HSE06 ΔSCF on r²SCAN+rVV10 geometries run on (101) surface of α-cristobalite SiO2 with a single-silanol density of 4.9 nm⁻², B atom (bonded to 3 I, and to O of the surface) of intact adsorbed BI3, surface concentration Γ = 0.61 nm⁻² (remark: its lab check passed, but had no case like this) finished: B 1s core ionization energy (relative to the vacuum level of the surface with no adsorbate, calibrated using one experimental peak) = 198.04 eV
HSE run on near-interface Ga_Hf in an a-HfO2/a-In3GaZn2O8 stack, 1.9 Å into the amorphous HfO2 from interface 1, at a site bonded to 8 O, Fermi level at the VBM of amorphous In3GaZn2O8, against α-Ga and hcp Hf (remark: one site in one model; includes a wider rearrangement of the stack; not converged with the cell's size; a hybrid's energy for a metal is a doubtful reference; not checked against measurements) finished: formation energy, charge state +1 = 5.41 eV
CCSD(T)//ωB97X-D3(BJ) run on dissociative electron ionisation of an isolated LaCl3(CO) molecule into LaCl3⁺, neutral CO and 2 outgoing electrons (remark: not checked against measurements) finished: 0 K thermochemical threshold energy = 10.67 eV
r²SCAN on HSE06 geometries run on monoclinic ZrO2, point defect Tc_{Zr}, charge +2, spin 1/2, about C1 symmetry, nucleus: O with 1 Tc at 2.15 Å, 3 Zr at 2.18 to 2.31 Å and 2 O at 2.38 to 2.44 Å, 2.15 Å from the atom with the most spin (remark: in a test radical the isotropic part was over 25% off the all-electron value) finished: isotropic hyperfine interaction with the oxygen-17 nucleus = 0.88 MHz, anisotropic part b of the ¹⁷O hyperfine interaction (A∥ = a_iso + 2b) = 2.54 MHz
r²SCAN on HSE06 geometries run on alpha-Al2O3 (R-3c), Hg on Al's site, charge +2, spin 1/2, about C1 symmetry, nucleus: O with 3 Al at 1.92 to 2.10 Å and 1 Hg at 2.05 Å, 2.69 Å from the atom with the most spin finished: oxygen-17 quadrupole coupling constant (QCC) = -8.42 MHz, Voronoi spin population of the atom = 0.045 electrons
r²SCAN+rVV10 run on polar orthorhombic (Pca21) ZrO2 with La on 3.12% of the cation sites and H on 1.56% of the anion sites, stress-free, one quasi-random Zr31LaO63H cell, uniform polarization reversal through the tetragonal structure (remark: not checked against measurements) finished: barrier height for polarization switching = 44.3 meV per formula unit, ΔE between final and initial polarization states, E_final − E_initial, with dopants kept on their original sites = 12.2 meV per formula unit, ½ΔP on switching, c-axis component = 50.9 μC/cm²
HSE06 on r²SCAN geometries run on amorphous In-Zn oxide (In:Zn = 1:3), Zn atom (bonded to 4 O; 2.41 Å from the defect) at an O vacancy with one H 3.7 Å away (charge -1; as H on metal; the missing O was bonded to 4 Zn; the metals nearest to the vacant site are Zn at 1.3 Å, Zn at 1.7 Å, Zn at 1.7 Å, Zn at 2.8 Å and In at 3.3 Å) (remark: such values missed their lab check; a learned potential made the glass; it may ionize in a larger cell; metals trap two of the electrons, and in HSE06 such forms are almost never as stable as charge +1; includes a lasting rearrangement of the glass) finished: C_Q(⁶⁷Zn) = 31.4 MHz
DD-PBE0 on HSE06 geometries run on cubic diamond (C), point defect Ni_{C}, charge -1, spin 3/2, about Td symmetry, nucleus: C with 4 C at 1.52 to 1.54 Å, 5.05 Å from the atom with the most spin, mean of 12 alike finished: A_iso(¹³C) = 1.16 MHz, axial component b of the carbon-13 hyperfine tensor (A∥ = a + 2b) = 0.30 MHz, Voronoi spin population of the atom = 0.004 electrons